Calculated properties

## MoPd8 (space group No. 139)
r²SCAN results
remark: metallic, and in good metals electrons carry most of the heat
K/G: 2.89
speed of longitudinal sound waves: 4.99 km/s
transverse sound velocity: 2.43 km/s
average sound velocity: 2.73 km/s
Debye characteristic temperature: 330 K
minimal lattice thermal conductivity (k_min): 0.91 W m⁻¹ K⁻¹

## HgCdS2 (space group I-42d)
r²SCAN + SOC results
r²SCAN energy gap with spin-orbit interaction: 0.64 eV